{"compound": "3-layer stack of BN in Ab Bc Ca stacking", "system": "bottom-up stacking notation, uppercase anions", "method": "rev-vdW-DF2", "remark": "not checked against measurements", "difference in mean electrostatic potential at the atomic sites (layer 2 minus layer 1, counted from the bottom) [mV]": 161.0, "difference in mean electrostatic potential at the atomic sites (layer 3 minus layer 2, counted from the bottom) [mV]": 109.3}
{"compound": "vdW stack of 4 WS2 monolayers in AbA/BcB/AbA/BaB registry", "system": "bottom-up stacking notation, uppercase anions", "method": "r2SCAN+rVV10", "remark": "not checked against measurements", "difference in mean electrostatic potential at the atomic sites (layer 2 minus layer 1, counted from the bottom) [mV]": -46.2, "sheet density of electrons donated by layer 1 to layer 2 above [×10¹² cm⁻²]": 1.63, "difference in mean electrostatic potential at the atomic sites (layer 3 minus layer 2, counted from the bottom) [mV]": 54.1, "sheet density of electrons donated by layer 2 to layer 3 above [×10¹² cm⁻²]": -1.70, "difference in mean electrostatic potential at the atomic sites (layer 4 minus layer 3, counted from the bottom) [mV]": -7.1, "sheet density of electrons donated by layer 3 to layer 4 above [×10¹² cm⁻²]": 0.10}